First-principles data

crystal, space group, case, functional, remark, result
magnesium molybdate, "C2/c, #15", -, PBEsol, without LO-TO splitting, highest Γ-point phonon frequency 868 1/cm
VZrTaO6, "P4_2nm, #102", lattice fixed to that of VRuTaO6, HSE06, -, net spin moment 0.2 μB/atom